Relaxed structures from a DFT study of interstitial Mo in ScAl7N8 (Cm)

They can include metastable forms and reference structures, such as a clean host or a free molecule. Learned potentials proposed many of the starting structures, and made any amorphous part.

A periodic cell (Al28MoN32Sc4, charge -1, atomic moments summing to 0.8 μB), relaxed in r2SCAN with forces of up to 0.60 eV/Å left:
65
Lattice="-5.0116 6.3218 5.4805 5.0116 6.3218 -5.4805 -5.0257 6.3218 -5.484" pbc="T T T"
Al -0.014 11.088 -8.314
N -0.507 9.453 -7.57
Al 2.234 9.464 -7.571
Al -2.443 9.449 -7.368
Al -2.437 12.609 -7.302
N -0.539 12.624 -7.318
Al -2.52 15.782 -7.271
N 2.048 9.463 -5.594
Sc -4.893 6.561 -5.459
N -2.273 9.468 -5.472
Sc -0.143 9.461 -5.521
Sc -4.937 12.38 -5.452
N -2.848 12.64 -5.485
Al -5.001 15.786 -5.451
N -3.052 15.775 -5.434
Mo -4.075 9.356 -4.801
N -5.58 14.204 -4.599
Al -2.445 14.194 -4.559
N -5.582 17.365 -4.595
Al -2.256 7.706 -4.464
Al 2.342 7.838 -4.477
Al -2.273 11.184 -4.47
N -0.389 7.72 -4.438
N -5.864 8.031 -4.404
N -5.876 10.897 -4.405
N -0.398 11.196 -4.436
N -3.162 4.806 -2.812
Al -4.984 10.947 -2.757
Al -5.017 14.144 -2.834
N -3.152 14.121 -2.805
Al 0 4.714 -2.749
N 1.948 4.719 -2.744
Al -5.033 7.932 -2.707
N -3.047 7.873 -2.682
N -3.009 11.059 -2.681
Al 0.04 7.834 -2.637
N 1.909 7.862 -2.638
Al 0.028 11.091 -2.632
N -0.913 3.161 -2.182
N -0.631 6.252 -1.887
N -5.527 12.594 -1.864
N -0.619 12.676 -1.881
Al -2.513 6.278 -1.813
N -5.659 9.458 -1.836
Al -2.418 9.463 -1.817
N -0.521 9.457 -1.816
Al -7.426 12.614 -1.836
Al -2.494 12.649 -1.807
Al -1.051 3.172 -0.323
Al -4.974 6.342 0.006
N -3.069 6.316 0.002
N -2.902 9.462 0.004
N -7.819 12.579 -0.02
Al -4.971 12.575 -0.019
N -3.068 12.605 0.003
Sc -4.971 9.456 0.052
Al -2.424 7.873 0.903
Al -7.453 11.034 0.916
Al -2.424 11.05 0.906
Al -2.683 4.761 1.015
N -5.583 7.781 0.986
N -5.579 11.139 0.965
N -3.046 7.867 2.722
N -3.116 4.726 2.845
Al -5 7.907 2.769

A periodic cell (Al56MoN64Sc8, charge -1, atomic moments summing to 0.8 μB), relaxed in r2SCAN:
129
Lattice="-10.0372 -6.3218 -0.0035 10.0372 -6.3218 0.0035 0.0141 -6.3218 10.9645" pbc="T T T"
N -2.997 -9.483 0.005
Al -0.005 -9.482 0.038
N 1.942 -9.482 0.038
Sc 4.99 -9.48 0.046
Al -5.01 -6.307 0.01
N -3.07 -6.336 0.028
Al 5.031 -6.334 0.015
N 6.973 -6.309 0.03
Al 0.004 -3.163 0.006
Al 2.535 -11.075 0.946
Al -7.505 -7.862 0.893
Al 2.537 -7.888 0.948
Al 7.521 -7.913 0.929
N -5.632 -7.778 0.934
Al 2.538 -4.783 0.9
Al -2.518 -4.732 0.926
N -0.647 -4.648 0.941
N -0.645 -1.679 0.939
Al -2.502 -11.044 0.951
N -0.617 -10.975 0.978
N -0.619 -7.989 0.979
Al -2.505 -7.924 0.953
N 4.415 -7.797 1.014
N 4.412 -4.862 0.951
N -5.624 -4.844 1.007
N -8.243 -7.829 2.648
N -3.114 -11.066 2.748
Al 0.037 -11.041 2.726
Al -5.05 -7.902 2.711
Al 0.034 -7.925 2.729
Al 9.959 -7.878 2.696
N -3.104 -4.765 2.75
Al -0.079 -4.771 2.695
N 1.796 -4.815 2.655
Al 4.997 -4.728 2.741
N 1.939 -11.05 2.751
N -3.128 -7.909 2.754
N 1.937 -7.913 2.753
Al 5.019 -7.856 2.782
N 6.937 -7.885 2.751
Al -5.02 -4.781 2.777
Al -7.778 -9.482 3.339
N -5.946 -9.468 3.254
N -0.58 -9.485 3.475
N -0.649 -3.163 3.497
Al -2.457 -12.634 3.647
N -0.553 -12.626 3.637
Al 2.479 -12.649 3.628
Al -2.492 -9.49 3.644
Al 7.486 -9.485 3.633
N -5.674 -6.357 3.569
N -0.565 -6.342 3.643
Al 2.489 -6.316 3.632
N 4.368 -6.284 3.576
Al 2.559 -9.481 3.669
N 4.484 -9.481 3.656
Al -2.471 -6.341 3.654
Al -6.04 -9.452 5.11
N -7.956 -9.48 5.336
Sc -0.023 -3.167 5.429
N -2.827 -12.734 5.476
Al 0.018 -12.674 5.482
N 1.938 -12.652 5.467
Sc -4.911 -12.393 5.493
N -2.307 -9.474 5.538
Sc -0.107 -9.482 5.485
N 2.067 -9.48 5.485
Al 5.031 -9.477 5.505
N 7.003 -9.492 5.489
Sc -4.957 -6.544 5.497
N -2.869 -6.265 5.486
Al 0.021 -6.298 5.484
N 1.935 -6.312 5.466
Mo -4.095 -9.56 6.154
Al -2.46 -14.265 6.422
Al 2.563 -11.059 6.392
N 4.465 -11.04 6.412
Al 7.566 -11.044 6.424
Al 2.572 -7.899 6.39
N 4.471 -7.916 6.411
N -0.552 -14.181 6.471
Al 2.382 -14.175 6.487
Al -2.299 -11.261 6.507
N -0.454 -11.238 6.513
Al -7.644 -11.109 6.472
Al -2.31 -7.738 6.501
N -0.46 -7.73 6.512
N -0.566 -4.796 6.469
N -5.845 -10.903 6.559
N -5.85 -8.053 6.558
N -3.079 -14.245 8.233
N 1.983 -11.092 8.238
Al 5.039 -11.072 8.19
N 6.957 -11.045 8.237
Al -5.003 -7.978 8.226
N 1.981 -7.878 8.236
Al 5.039 -7.901 8.185
Al -0.027 -14.219 8.259
N 1.854 -14.216 8.286
N -8.177 -11.069 8.273
N -3.072 -11.081 8.297
Al 0.086 -11.104 8.254
Al 10.013 -11.069 8.258
Al -5.034 -11.012 8.257
N -3.05 -7.877 8.293
Al 0.082 -7.863 8.252
N -0.65 -12.648 9.041
N 4.413 -9.485 8.988
N -0.642 -6.316 9.043
Al 2.469 -15.803 9.15
Al 2.594 -12.662 9.135
N 4.503 -12.668 9.133
Al -7.456 -12.631 9.13
N -5.546 -12.631 9.133
N -5.697 -9.482 9.113
Al -2.428 -9.481 9.136
N -0.499 -9.485 9.122
Al 2.534 -9.484 9.099
Al -2.479 -15.806 9.152
N -0.572 -15.806 9.167
Al -2.529 -12.666 9.158
Al 7.516 -12.619 9.162
N 2.061 -12.664 10.939
N -7.98 -12.621 10.935
Sc -0.008 -12.651 10.959
Sc 10.027 -12.637 10.965
N -2.969 -9.482 10.953
N 1.984 -9.484 10.96
Sc 4.979 -9.484 10.953

A periodic cell (Al28MoN32Sc4, charge -3, atomic moments summing to 2 μB), relaxed in r2SCAN with forces of up to 0.18 eV/Å left:
65
Lattice="-5.0116 6.3218 5.4805 5.0116 6.3218 -5.4805 -5.0257 6.3218 -5.484" pbc="T T T"
Al -0.017 11.054 -8.146
Al -2.522 9.502 -7.373
N -0.669 9.498 -7.402
Al -2.433 12.637 -7.312
N -0.531 12.662 -7.27
Mo 1.822 7.122 -5.96
Sc 4.694 6.401 -5.535
Sc 0.052 9.25 -5.49
N -3.044 9.477 -5.54
N -2.865 12.624 -5.477
Al -4.946 9.54 -5.421
N 2.224 9.458 -5.416
Sc -4.93 12.647 -5.408
N -3.15 15.802 -5.424
Al -2.375 10.993 -4.662
N -0.502 11.076 -4.581
Al -2.402 14.263 -4.603
Al -2.678 7.897 -4.484
N -0.825 7.787 -4.36
N -5.536 11.003 -4.425
N -5.542 14.287 -4.438
N -5.512 17.317 -4.446
N -5.331 8.113 -4.324
Al 2.837 8.097 -4.136
N -2.986 10.932 -2.902
N 1.91 4.774 -2.752
Al 0.147 10.971 -2.836
N -2.998 14.21 -2.804
Al -0.009 4.772 -2.707
Al 0.033 7.857 -2.713
N -3.157 4.708 -2.566
N -3.055 7.887 -2.6
Al -4.905 7.961 -2.554
Al -4.917 11.108 -2.584
Al -4.982 14.22 -2.637
N 1.958 7.961 -2.503
Al -2.142 12.46 -2.26
N -0.303 12.607 -2.172
Al -7.652 12.658 -1.878
N -5.793 12.667 -1.922
Al -2.382 3.137 -1.801
N -0.482 3.146 -1.787
Al -2.479 6.297 -1.767
N -0.594 6.317 -1.842
N -5.618 9.521 -1.824
Al -2.362 9.476 -1.817
N -0.474 9.479 -1.842
Al -7.491 9.54 -1.691
N -3.996 11.661 -0.262
N -2.712 9.41 0.005
N -8.021 12.634 -0.005
Al -4.953 6.326 0.05
N -2.996 6.298 0.075
Al -0.056 9.48 0.055
Sc -4.817 9.76 0.064
Al -5.622 12.542 0.067
Al -2.467 11.185 0.818
N -5.539 7.894 0.901
Al -2.38 4.72 0.971
Al -2.382 7.892 0.96
Al -7.766 11.042 1.039
N -5.965 11.064 1.21
Al -4.928 7.95 2.649
N -3.019 4.681 2.742
N -3.072 7.951 2.705

A periodic cell (Al28MoN32Sc4, charge -3, atomic moments summing to 2.3 μB), relaxed in r2SCAN with forces of up to 0.14 eV/Å left:
65
Lattice="-5.0116 6.3218 5.4805 5.0116 6.3218 -5.4805 -5.0257 6.3218 -5.484" pbc="T T T"
Al 0.06 11.04 -8.123
N -0.561 9.505 -7.257
N -0.456 12.674 -7.336
Al -2.437 9.457 -7.249
Al -2.381 12.598 -7.196
N -3.271 12.899 -5.576
N -3.157 9.296 -5.539
N 2.208 9.466 -5.471
Al 0.056 12.497 -5.49
N -2.831 6.305 -5.435
Al 0.059 6.344 -5.362
N 1.974 6.309 -5.368
N -2.906 15.823 -5.411
Al -4.915 15.776 -5.295
Sc -0.013 9.714 -5.2
N -1.368 11.305 -5.115
Al -3.179 11.078 -4.776
N -5.126 10.955 -4.603
N -0.536 7.838 -4.458
N -5.559 7.876 -4.541
Al -2.413 7.897 -4.538
Al 2.62 7.894 -4.526
Al -2.49 14.189 -4.527
N -5.572 17.302 -4.399
N -5.594 14.386 -4.276
Al -1.183 11.493 -3.349
Al -4.902 7.864 -2.803
N -3.027 7.923 -2.756
N -7.314 11.111 -2.768
Al -5.287 11.051 -2.761
N -3.042 4.734 -2.715
Al 0.102 4.702 -2.724
N 2 4.712 -2.652
Al 0.14 7.846 -2.71
N 2.071 7.797 -2.732
N -2.986 11.082 -2.719
N -3.074 14.287 -2.704
Al -4.938 14.31 -2.591
Mo 0.652 10.653 -2.266
N -0.577 6.241 -2.05
N -0.822 12.728 -1.96
N -0.515 3.119 -1.893
Al -2.426 6.346 -1.913
N -5.466 9.382 -1.921
Al -2.412 3.175 -1.809
Al -7.33 9.348 -1.839
Al -2.381 9.444 -1.778
Al -7.318 12.68 -1.769
N -5.382 12.7 -1.722
Al -2.695 12.713 -1.725
N -0.568 9.072 -1.492
Sc 0.098 12.496 -0.119
Al -0.026 3.034 -0.042
N -2.735 6.468 -0.048
Sc -0.279 6.452 -0.038
Sc -4.987 9.406 0.032
N -2.943 9.526 0.063
Al -2.852 4.813 0.925
N -5.578 7.696 0.984
Al -2.404 7.994 1.012
Al -7.385 11.075 0.978
N -5.513 11.111 0.989
Al -2.419 11.061 1.016
Al -4.964 7.839 2.74
N -3.05 7.867 2.796

A periodic cell (Al28MoN32Sc4, charge +1, net moment 1 μB), relaxed in HSE06 with forces of up to 0.25 eV/Å left:
65
Lattice="-5.0116 6.3218 5.4805 5.0116 6.3218 -5.4805 -5.0257 6.3218 -5.484" pbc="T T T"
Al -0.1 11.223 -8.131
N -0.571 9.482 -7.492
Al -2.508 9.482 -7.328
Al -2.482 12.694 -7.286
N -0.574 12.738 -7.251
N -2.932 6.319 -5.478
N 1.961 6.363 -5.484
Al -4.985 9.482 -5.459
N -3.021 9.482 -5.482
Sc 0.007 9.482 -5.505
N 2.06 9.482 -5.48
N -2.932 12.645 -5.478
Sc -5.002 12.707 -5.463
Sc -5.002 18.9 -5.463
Al 0.048 6.348 -5.436
Al -2.465 7.888 -4.567
Al -2.465 11.075 -4.567
Al -2.305 14.13 -4.558
N -0.587 7.834 -4.516
Al 2.556 7.928 -4.541
N -5.598 7.965 -4.537
N -5.598 10.999 -4.537
N -0.587 11.129 -4.516
N -5.765 14.269 -4.443
N -5.765 17.338 -4.443
Mo -4.176 15.804 -3.912
Al -4.999 7.926 -2.78
N -3.112 7.875 -2.776
Al -4.999 11.038 -2.78
N -3.112 11.088 -2.776
N -3.083 4.753 -2.737
Al 0.038 4.779 -2.662
N 1.934 4.774 -2.657
Al 0.006 7.902 -2.748
N 1.921 7.916 -2.723
Al 0.006 11.062 -2.748
Al -5.112 14.063 -2.651
N -3.083 14.21 -2.737
N -5.57 9.482 -1.999
Al -2.599 9.482 -1.98
N -0.626 6.355 -1.901
N -0.675 9.482 -1.92
N -0.626 12.609 -1.901
Al -2.418 3.16 -1.796
N -0.524 3.16 -1.816
Al -2.504 6.329 -1.846
Al -7.468 9.482 -1.841
N -5.586 12.548 -1.771
Al -7.494 12.592 -1.805
Al -2.504 12.635 -1.846
Al -0.884 9.482 -0.087
Al -4.964 6.294 0.045
N -3.05 6.279 -0.003
N -7.514 9.482 0.038
Sc -5.164 9.482 -0.007
N -2.879 9.482 -0.036
Al -2.456 4.714 0.94
Al -7.317 11.155 0.922
N -5.445 7.763 1.042
Al -2.628 7.829 0.995
Al -2.628 11.135 0.995
N -5.445 11.201 1.042
N -3.091 4.726 2.758
Al -4.974 7.863 2.819
N -3.077 7.868 2.823

A periodic cell (Al28MoN32Sc4), relaxed in HSE06 with forces of up to 0.33 eV/Å left:
65
Lattice="-5.0116 6.3218 5.4805 5.0116 6.3218 -5.4805 -5.0257 6.3218 -5.484" pbc="T T T"
Al -0.085 11.216 -8.125
N -0.577 9.482 -7.479
Al -2.51 9.482 -7.321
Al -2.48 12.688 -7.288
N -0.575 12.741 -7.253
N -2.903 6.319 -5.479
N 1.944 6.356 -5.482
Al -4.991 9.482 -5.462
N -3.026 9.482 -5.474
Sc 0.016 9.482 -5.505
N 2.07 9.482 -5.485
N -2.903 12.645 -5.478
Al 0.034 6.342 -5.434
Sc -4.978 12.77 -5.444
Sc -4.978 18.838 -5.444
N -5.588 7.945 -4.555
Al -2.462 7.887 -4.567
Al 2.565 7.916 -4.555
N -5.588 11.018 -4.555
Al -2.462 11.077 -4.567
Al -2.32 14.158 -4.559
N -0.584 7.836 -4.518
N -0.584 11.128 -4.518
N -5.818 14.256 -4.402
N -5.818 17.352 -4.402
Mo -4.188 15.803 -3.952
Al -4.993 7.917 -2.796
N -3.111 7.873 -2.778
Al 0.005 7.905 -2.75
Al -4.993 11.047 -2.796
N -3.111 11.091 -2.778
Al 0.005 11.058 -2.75
N -3.079 4.769 -2.72
N 1.924 7.914 -2.733
N -3.079 14.195 -2.72
Al 0.022 4.785 -2.646
N 1.911 4.77 -2.641
Al -5.096 14.07 -2.645
N -5.549 9.482 -2.034
Al -2.609 9.482 -1.97
N -0.7 9.482 -1.953
N -0.624 6.371 -1.883
Al -7.45 9.482 -1.861
N -0.624 12.593 -1.883
Al -2.434 3.16 -1.822
N -0.538 3.16 -1.813
Al -2.503 6.334 -1.837
N -5.586 12.545 -1.773
Al -7.491 12.597 -1.808
Al -2.503 12.63 -1.837
Al -0.819 9.482 -0.095
Al -4.978 6.3 0.046
N -3.067 6.286 -0.001
N -7.412 9.482 -0.008
Sc -5.19 9.482 -0.014
N -2.881 9.482 -0.041
Al -2.447 4.725 0.925
Al -7.332 11.127 0.921
Al -2.65 7.844 1.002
Al -2.65 11.12 1.002
N -5.446 7.761 1.055
N -5.446 11.203 1.055
N -3.087 4.728 2.747
Al -4.99 7.857 2.834
N -3.1 7.872 2.84

A periodic cell (Al28MoN32Sc4, charge -1, net moment 1 μB), relaxed in HSE06 with forces of up to 0.14 eV/Å left:
65
Lattice="-5.0116 6.3218 5.4805 5.0116 6.3218 -5.4805 -5.0257 6.3218 -5.484" pbc="T T T"
Al -0.087 11.073 -8.12
Al -2.557 9.482 -7.257
N -0.679 9.482 -7.287
Al -2.454 12.659 -7.301
N -0.549 12.676 -7.282
N -2.854 6.364 -5.499
N 1.939 6.356 -5.48
N 2.105 9.482 -5.473
N -2.854 12.599 -5.499
Al 0.034 6.361 -5.448
Al -5.021 9.482 -5.434
N -3.08 9.482 -5.422
Sc 0.043 9.482 -5.415
Sc -4.93 12.878 -5.423
Sc -4.931 18.729 -5.423
N -5.583 7.902 -4.568
Al -2.459 7.901 -4.556
Al 2.584 7.9 -4.552
N -5.583 11.062 -4.568
Al -2.459 11.062 -4.556
Al -2.284 14.109 -4.589
N -0.582 7.822 -4.49
N -0.582 11.142 -4.49
N -5.858 14.327 -4.361
N -5.858 17.28 -4.361
Mo -4.098 15.804 -4.255
N -3.136 7.839 -2.784
Al -5.009 7.879 -2.806
Al -5.009 11.084 -2.806
N -3.136 11.125 -2.784
N -3.081 4.728 -2.736
Al 0 7.905 -2.724
N 1.937 7.909 -2.723
Al -0.001 11.059 -2.724
N -3.081 14.236 -2.736
Al 0.019 4.793 -2.628
N 1.895 4.758 -2.632
Al -5.098 14.212 -2.64
N -5.529 9.482 -2.062
N -0.814 9.482 -2.067
Al -2.69 9.482 -2.011
N -0.633 6.37 -1.856
N -0.633 12.594 -1.856
Al -2.431 3.16 -1.821
N -0.538 3.16 -1.806
Al -2.515 6.32 -1.832
Al -7.45 9.482 -1.831
Al -7.465 12.627 -1.82
N -5.561 12.609 -1.801
Al -2.515 12.644 -1.832
Al -0.874 9.482 -0.204
N -2.915 9.482 -0.075
Al -4.977 6.281 0.033
N -3.073 6.286 0.001
N -7.276 9.482 0.02
Sc -5.181 9.482 -0.02
Al -2.428 4.742 0.929
Al -7.296 11.176 0.891
Al -2.675 7.863 1.006
Al -2.675 11.101 1.006
N -5.414 7.74 1.061
N -5.414 11.223 1.061
N -3.075 4.733 2.757
N -3.116 7.883 2.849
Al -4.992 7.849 2.852

A periodic cell (Al28MoN32Sc4, charge -2, net moment 2 μB), relaxed in HSE06 with forces of up to 0.24 eV/Å left:
65
Lattice="-5.0116 6.3218 5.4805 5.0116 6.3218 -5.4805 -5.0257 6.3218 -5.484" pbc="T T T"
Al -0.01 11.098 -8.321
N -0.474 9.455 -7.593
Al 2.217 9.463 -7.569
Al -2.426 9.45 -7.356
Al -2.426 12.615 -7.311
N -0.531 12.636 -7.326
Al -2.547 15.78 -7.258
N 2.051 9.458 -5.597
N -2.227 9.474 -5.509
Sc -0.178 9.46 -5.528
N -2.823 12.66 -5.501
Sc -4.868 6.569 -5.445
Sc -4.907 12.372 -5.442
Al -5.013 15.785 -5.442
N -3.07 15.773 -5.417
Mo -4.102 9.395 -4.746
N -5.576 14.19 -4.605
Al -2.432 14.196 -4.557
N -5.578 17.379 -4.603
Al -2.287 7.741 -4.534
Al 2.333 7.837 -4.475
Al -2.287 11.15 -4.522
N -0.399 7.719 -4.435
N -5.871 8.018 -4.404
N -5.891 10.918 -4.419
N -0.388 11.197 -4.428
N -3.157 4.817 -2.816
Al -4.993 10.911 -2.758
Al -5.015 14.134 -2.84
N -3.149 14.109 -2.809
Al 0.005 4.705 -2.731
N 1.958 4.718 -2.747
N -3.042 7.882 -2.682
Al -5.034 7.966 -2.709
N -3.003 11.049 -2.679
Al 0.02 7.825 -2.639
N 1.892 7.863 -2.635
Al 0.015 11.098 -2.629
N -0.928 3.157 -2.181
N -0.623 6.243 -1.865
N -5.52 12.582 -1.869
N -0.612 12.684 -1.857
Al -2.51 6.291 -1.817
N -5.697 9.456 -1.789
Al -2.419 9.461 -1.823
N -0.522 9.456 -1.81
Al -7.416 12.605 -1.848
Al -2.493 12.637 -1.809
Al -1.032 3.161 -0.311
Al -4.99 6.343 0.009
N -3.084 6.323 -0.003
N -2.896 9.462 0.008
N -7.803 12.55 -0.04
Al -4.988 12.575 -0.012
N -3.08 12.602 0.002
Sc -4.957 9.456 0.06
Al -2.42 7.867 0.902
Al -7.439 11.028 0.918
Al -2.421 11.055 0.905
Al -2.7 4.762 1.007
N -5.57 7.795 0.995
N -5.565 11.124 0.977
N -3.037 7.869 2.724
N -3.127 4.722 2.845
Al -4.995 7.911 2.782

A periodic cell (Al28MoN32Sc4, charge -3, net moment 3 μB), relaxed in HSE06:
65
Lattice="-5.0116 6.3218 5.4805 5.0116 6.3218 -5.4805 -5.0257 6.3218 -5.484" pbc="T T T"
Al 0.01 11.079 -8.197
Al -2.569 9.571 -7.254
N -0.742 9.611 -7.346
Al -2.466 12.691 -7.302
N -0.524 12.71 -7.316
N -3.266 16.2 -5.717
N -3.047 12.484 -5.569
Sc -5.028 6.33 -5.454
Sc 0.106 9.637 -5.53
N 1.958 6.329 -5.425
N -2.973 6.39 -5.423
Al 0.019 6.357 -5.448
Al -5.038 9.498 -5.434
N -3.12 9.46 -5.43
N 2.206 9.524 -5.45
Al 2.551 7.926 -4.556
Al -2.451 7.94 -4.54
N -0.568 7.913 -4.535
N -5.604 7.995 -4.482
Al -2.693 11.008 -4.505
N -0.776 11.295 -4.47
Al -1.381 13.146 -4.51
N -5.698 17.376 -4.459
N -5.497 10.993 -4.43
N -5.69 14.45 -4.436
Mo -3.173 14.513 -4.347
Al 0.05 4.809 -2.761
Al 0.045 7.97 -2.776
N -3.083 4.837 -2.716
N 1.92 4.794 -2.729
N 1.937 7.948 -2.749
Al -4.998 7.966 -2.722
N -3.08 7.965 -2.726
N -3.135 11.078 -2.657
Al -0.024 11.137 -2.743
Al -5.012 11.074 -2.646
Al -5.211 14.314 -2.615
N -3.413 14.329 -2.208
Al -2.356 6.385 -1.951
N -0.521 6.399 -2.016
Al -2.419 3.199 -1.894
N -5.684 9.503 -1.903
N -0.616 9.539 -1.867
Al -7.573 9.554 -1.892
Al -2.575 12.741 -1.853
N -0.64 12.705 -1.913
N -0.477 3.21 -1.823
Al -2.526 9.526 -1.771
N -5.641 12.629 -1.778
Al -7.507 12.65 -1.767
Al -4.466 6.031 -0.232
N -2.588 6.296 -0.097
Sc -0.103 6.438 0.029
N -3.064 9.535 0.006
Al -0.1 9.601 0.002
Sc -5.354 9.308 0.126
Al -2.324 4.731 0.932
N -4.667 7.495 0.944
Al -2.546 11.057 0.944
Al -2.688 7.938 0.957
Al -7.504 11.082 0.951
N -5.606 11.178 0.972
N -3.121 4.833 2.656
Al -4.889 7.921 2.788
N -2.998 7.943 2.91

A periodic cell (Al28MoN32Sc4, charge -4), relaxed in HSE06 with forces of up to 0.43 eV/Å left:
65
Lattice="-5.0116 6.3218 5.4805 5.0116 6.3218 -5.4805 -5.0257 6.3218 -5.484" pbc="T T T"
Al -0.012 11 -8.287
N -0.833 9.604 -7.372
Al -2.382 12.579 -7.437
N -0.468 12.629 -7.388
Al -2.657 9.541 -7.276
Sc 0.258 9.348 -5.671
N -2.734 12.168 -5.729
N -3.284 16.358 -5.705
Al 0.081 6.366 -5.476
N 1.998 6.328 -5.436
N -2.983 6.432 -5.434
N -3.095 9.385 -5.41
Al -4.991 9.543 -5.378
N 2.306 9.597 -5.348
Sc -4.692 12.856 -5.337
Al -1.927 13.479 -4.706
Al -2.374 10.855 -4.551
N -0.474 10.993 -4.562
Al -2.43 7.91 -4.517
N -0.541 7.864 -4.514
Al 2.604 7.936 -4.535
N -5.564 7.992 -4.475
N -5.458 11.102 -4.455
N -5.766 14.442 -4.479
N -5.735 17.36 -4.521
Mo -3.301 15.04 -3.942
N 1.888 4.759 -2.814
Al 0.035 11.1 -2.779
N -3.098 4.799 -2.7
Al 0.038 4.846 -2.708
Al -4.957 7.93 -2.717
N -3.048 7.929 -2.704
Al 0.048 7.927 -2.741
N 1.958 7.914 -2.721
N -3.062 11.046 -2.726
Al -4.964 11.069 -2.687
Al -5.268 14.277 -2.643
N -0.67 12.662 -1.96
Al -2.618 12.849 -1.984
N -0.522 6.402 -1.855
N -5.667 9.486 -1.919
N -0.595 9.509 -1.878
Al -7.572 9.557 -1.851
Al -2.307 3.198 -1.786
N -0.391 3.236 -1.754
Al -2.388 6.356 -1.833
Al -2.504 9.51 -1.784
N -5.651 12.596 -1.782
Al -7.534 12.652 -1.779
N -3.593 14.481 -1.819
Al -4.741 6.083 -0.123
N -2.882 6.275 -0.044
N -3.131 9.501 -0.026
Al -0.087 9.581 -0.041
Sc -0.022 12.637 -0.027
Sc -5.373 9.419 0.124
N -5.099 7.532 0.868
Al -2.639 7.939 0.93
Al -2.568 11.032 0.889
Al -2.291 4.825 0.983
Al -7.457 11.187 0.952
N -5.582 11.261 1.012
N -3.074 4.83 2.699
Al -5.061 7.908 2.706
N -3.11 7.908 2.811

A periodic cell (Al28MoN32Sc4, charge +4, net moment 2 μB), relaxed in HSE06:
65
Lattice="-5.0116 6.3218 5.4805 5.0116 6.3218 -5.4805 -5.0257 6.3218 -5.484" pbc="T T T"
Al -0.167 11.225 -8.07
N -0.547 9.482 -7.482
Al -2.504 9.482 -7.309
Al -2.482 12.706 -7.278
N -0.566 12.751 -7.233
N -2.962 6.319 -5.478
N 2.018 6.349 -5.478
N -3.002 9.482 -5.477
Sc 0.004 9.482 -5.467
N 2.061 9.482 -5.468
N -2.962 12.645 -5.478
Sc -5.025 12.669 -5.479
Sc -5.025 18.939 -5.479
Al 0.09 6.337 -5.432
Al -4.96 9.482 -5.438
N -2.77 15.804 -5.343
Al -2.461 7.889 -4.574
Al -2.461 11.075 -4.574
Al -2.245 14.048 -4.557
N -0.58 7.804 -4.524
Al 2.566 7.938 -4.52
N -5.594 7.972 -4.516
N -5.594 10.992 -4.516
N -0.58 11.16 -4.524
N -5.613 14.387 -4.454
N -5.613 17.22 -4.454
Mo -4.099 15.804 -3.927
N -3.127 4.676 -2.792
Al -5.007 7.938 -2.762
N -3.116 7.868 -2.78
Al 0.013 7.878 -2.762
Al -5.007 11.026 -2.762
N -3.117 11.096 -2.78
Al 0.012 11.086 -2.762
N -3.127 14.288 -2.792
Al 0.084 4.762 -2.676
N 1.998 4.774 -2.677
N 1.92 7.914 -2.707
Al -5.179 14.061 -2.59
Al -2.571 9.482 -2.047
N -0.652 9.482 -1.957
N -0.631 6.317 -1.927
Al -7.495 9.482 -1.858
N -5.614 9.482 -1.931
N -0.631 12.647 -1.927
N -0.482 3.16 -1.81
Al -2.502 6.342 -1.848
N -5.578 12.535 -1.752
Al -7.493 12.58 -1.797
Al -2.502 12.623 -1.848
Al -2.353 3.16 -1.73
Al -0.927 9.482 -0.175
Al -4.921 6.305 0.049
N -2.994 6.294 0.002
Sc -4.972 9.482 -0.022
N -2.82 9.482 -0.044
Al -7.256 11.238 0.924
Al -2.445 4.704 0.961
N -5.43 7.807 1.016
Al -2.572 7.833 0.997
Al -2.571 11.131 0.997
N -5.43 11.157 1.016
N -3.091 4.728 2.774
Al -4.928 7.88 2.805
N -3.014 7.868 2.803

A periodic cell (Al28MoN32Sc4, charge +3, net moment 1 μB), relaxed in HSE06:
65
Lattice="-5.0116 6.3218 5.4805 5.0116 6.3218 -5.4805 -5.0257 6.3218 -5.484" pbc="T T T"
Al -0.117 11.233 -8.099
N -0.535 9.482 -7.5
Al -2.49 9.482 -7.324
Al -2.475 12.699 -7.279
N -0.563 12.744 -7.235
N -2.951 6.321 -5.476
N 2.006 6.358 -5.481
N -3.002 9.482 -5.486
Sc 0.006 9.482 -5.485
N 2.06 9.482 -5.477
N -2.951 12.643 -5.476
Sc -5.017 12.672 -5.475
Sc -5.018 18.936 -5.474
Al 0.085 6.346 -5.433
Al -4.968 9.482 -5.449
N -2.679 15.804 -5.348
Al -2.46 7.893 -4.571
Al -2.46 11.071 -4.571
N -0.578 7.816 -4.519
Al 2.565 7.94 -4.525
N -5.594 7.975 -4.517
N -5.594 10.989 -4.517
N -0.578 11.148 -4.519
Al -2.249 14.057 -4.543
N -5.666 14.336 -4.447
N -5.666 17.272 -4.447
Mo -4.129 15.804 -3.989
N -3.112 4.709 -2.78
Al -5.003 7.936 -2.762
N -3.113 7.873 -2.777
Al 0.014 7.887 -2.753
Al -5.003 11.028 -2.762
N -3.113 11.091 -2.777
Al 0.014 11.077 -2.753
N -3.112 14.255 -2.78
Al 0.075 4.765 -2.668
N 1.981 4.774 -2.672
N 1.925 7.916 -2.706
Al -5.129 14.053 -2.619
Al -2.576 9.482 -2.022
Al -2.502 6.334 -1.852
N -0.628 6.327 -1.92
N -5.602 9.482 -1.94
N -0.657 9.482 -1.937
Al -2.502 12.63 -1.852
N -0.628 12.637 -1.92
Al -2.387 3.16 -1.768
N -0.501 3.16 -1.815
Al -7.488 9.482 -1.836
N -5.575 12.541 -1.754
Al -7.487 12.587 -1.798
Al -0.916 9.482 -0.137
Al -4.927 6.297 0.048
N -3.006 6.285 0
Sc -5.018 9.482 -0.009
N -2.84 9.482 -0.042
Al -7.261 11.228 0.937
Al -2.447 4.702 0.955
N -5.425 7.788 1.025
Al -2.581 7.827 0.996
Al -2.581 11.137 0.996
N -5.425 11.176 1.025
N -3.086 4.726 2.775
Al -4.936 7.877 2.812
N -3.031 7.868 2.809
